r2SCAN+rVV10 run on As₅RuSi₂Sn (No. 14) finished: formation energy per atom = -0.15 eV atom⁻¹